| formula | symmetry | functional | density of states N(E) averaged over approximately E$_F$ ± 0.4 eV [states/eV per atom] |
|---|---|---|---|
| CoHf$_{15}$ | Cmmm | HSE06 | 1.038 |